DFT results

compound; case; functional; remark; result
fluorinated bixbyite In2O3(111), with 3.4 F per nm²; ligand transfer F* + SiHCl(CH3)2 → Cl* + SiHF(CH3)2, which hands Cl to a top In atom (originally bonded to 3 O and 3 F), 1.78 nm² cell; r2SCAN+rVV10; -; "Bader charge of the reacting In atom at the transition state 2.01 e; Bader charge of the reacting F atom at the transition state -0.86 e; Bader charge of the reacting Si atom at the transition state 2.91 e; Bader charge of the reacting Cl atom at the transition state -0.66 e"
adsorbate-free amorphous InGaZnO4; "etch step *In + *OH + HCl(g) → *In-Cl + H2O(g) (HCl turning OH into H2O, with its Cl going to In; once the site has reacted with 1 HCl), lateral cell area of 1.16 nm²"; r2SCAN+rVV10; "one patch of a glass that a learned potential made; the reference surface relaxed to a lower form"; "Bader charge of the reacting In atom at the transition state 1.86 e; Bader charge of the reacting O atom at the transition state -1.27 e; Bader charge of the reacting Ga atom at the transition state 1.93 e; Bader charge of the reacting Cl atom at the transition state -0.50 e; Bader charge of the reacting H atom at the transition state 0.49 e"